Simulation summary

With DFT (r2SCAN), we obtain for MnPd5Pt3 (space group P31m) a density of 14.43 g/cm^3, a formation energy ΔEcp relative to the most competing phases of 15 meV/atom, an E_coh of 4.73 eV per atom and a Fermi-level density of states of 1.12 per eV per atom.